Calculated properties

Task: estimate the harmonic transition-state theory on r2SCAN+rVV10//rev-vdW-DF2 result for the reaction HCOOH* → HCOO* + H* on Mo(110) precovered with 6.2 O per nm² (1.12 nm² cell) (remark: the same calculation in rev-vdW-DF2 missed its lab check on clean surfaces' barriers; the barrier may be too high, as the path starts above the reactants' lowest state; any barrier to entering the layer is left out).
Answer: log10 of the reaction probability per collision from the gas (300 °C, if the layer doesn't block it) 0.0

Task: estimate the PW6B95-D3(BJ)//ωB97X-D3(BJ) result for the gas-phase ligand-exchange reaction TiF4 + AlH3 → TiHF3 + AlH2F (remark: not checked against measurements).
Answer: transition-state enthalpy at 298 K (relative to the separated reactants, singlet path, step 2 of 2) -68.9 kJ/mol

Task: estimate the DD-PBE0 on HSE06 geometries result for Cu on Si's site in 4H-SiC (space group P63mc) (4H polytype, charge 0, spin 3/2, on the hexagonal site of Si, about C3v symmetry, nucleus: C with 3 Si at 1.86 Å and 1 Cu at 2.02 Å, 2.02 Å from the atom with the most spin).
Answer: isotropic ¹³C hyperfine coupling a 19.6 MHz, axial ¹³C hyperfine coupling b (A∥ = a + 2b) 10.8 MHz and net spin on the atom (in its Voronoi cell) 0.379 electrons

Task: estimate the r2SCAN+rVV10 result for the 180° domain wall on (31-40) in wurtzite CuI (an IDB* with a kink every 3½ cells, whose step moves those kinks) (remark: not checked against measurements; a lower form on the path isn't counted).
Answer: wall energy 13 mJ/m², barrier for the whole wall to move one step 38.0 mJ/m² and field that removes the barrier for the whole wall to move at 0 K 42 MV/cm

Q: What does ωB97M-V without VV10//ωB97X-D3(BJ) give for gaseous GeMeF3 (name: trifluoro(methyl)germane)?
A: The dipole moment is 3.77 D.

Task: estimate the DFT-HSE06 result for the complex formed by Al-site Ge and a N monovacancy (GeAl–VN) in aluminum nitride (most stable geometry for each charge state) (remark: not checked against measurements).
Answer: change in formation energy at a hydrostatic volume change of -1.5% (charge +1, Fermi level at the valence band top) 14 meV, change in formation energy at a hydrostatic volume change of +1.5% (charge +1, Fermi level at the valence band top) -23 meV, change in formation energy at -2% biaxial strain in the (001) plane (charge +1, Fermi level at the valence band top) -174 meV, change in formation energy at +2% biaxial strain in the (001) plane (charge +1, Fermi level at the valence band top) 76 meV, change in formation energy at -1% strain under uniaxial stress along [100] in the most favourable orientation (charge +1, Fermi level at the valence band top) -73 meV and change in formation energy at +1% strain under uniaxial stress along [100] in the most favourable orientation (charge +1, Fermi level at the valence band top) -6 meV

Task: estimate the r2SCAN on HSE06 geometries result for the complex formed by the H interstitial and the H interstitial (H_i–H_i) in hafnium oxide (space group Pca21, No. 29) (charge +1, spin 1/2, about C1 symmetry, nucleus: O with 1 H at 1.04 Å and 3 Hf at 2.11 to 2.32 Å, 1.04 Å from the atom with the most spin) (remark: this charge is never the stable one; the electron may be partly the host's own).
Answer: quadrupole coupling eQVzz/h of ¹⁷O -5.57 MHz and net spin on the atom (in its Voronoi cell) 0.099 electrons

Q: What does optB88-vdW//rev-vdW-DF2 give for MoO2 adsorbed on the silicon-terminated (112) face of tetragonal MoSi2 already carrying 16.9 silicon adatoms per square nanometer (1.24 nm² surface supercell) (remark: the same calculation in rev-vdW-DF2 missed its lab check on clean surfaces; the surface itself rearranges; the layer rearranges into a lower form than its reference; the layer has a lower arrangement that the search missed)?
A: The adsorption energy (negative if bound) is -6.18 eV and the change in adsorption energy from the clean surface (positive if weaker) is -0.21 eV.